First-principles data

TaNbMo2 (space group Pmmm), -3% biaxial strain in the (010) plane
functional: DFT (PBEsol)
near-Fermi-level density of states (DOS, window half-width ≈ 0.2 eV): 0.625 states/eV per atom
mean carrier speed at the Fermi energy: 7.278 10⁵ m/s
strain energy per atom: 33.05 meV atom⁻¹
mean in-plane stress (negative in compression): -11.23 GPa